Simulation summary

Task: estimate the SG4 result for Ni7PtSn8 (P-3m1).
Answer: volume 17 Å³/atom

Task: estimate the revTPSS result for Ga4NAs2P (R3m) (at 5 GPa).
Answer: density of states within about 0.2 eV of the Fermi level 0.059 states/eV per atom

Q: What does MEAM (force field) give for C (No. 12) (ε_[100] = -0.5%, uniaxial) (remark: doubtful: it relaxed to a cell whose proportions differ from the given one's by over 8%)?
A: The energy relative to the unstrained cell is 0.110 meV/atom and the uniaxial stress, positive in tension is -1.297 GPa.

Task: estimate the r2SCAN meta-GGA result for MgSr2Cl6 (No. 12).
Answer: volume 25 Å³/atom

Task: estimate the CHGNet 0.3.0 (machine-learned potential) result for NiPt2Co2 (No. 44).
Answer: volume 13 Å³/atom

Task: estimate the r2SCAN meta-GGA result for AgAlGeS4 (I-4).
Answer: volume 23 Å³/atom

Q: What does rigid-ion Morse (force field) give for Ti3Sr2BaO9 (No. 123) (+1% (100) biaxial strain)?
A: The energy relative to the unstrained cell is 1.731 meV/atom and the mean in-plane stress, positive in tension is 2.240 GPa.

Task: estimate the PBEsol+SOC result for AmI3 (No. 176).
Answer: net moment 1.4 μB/atom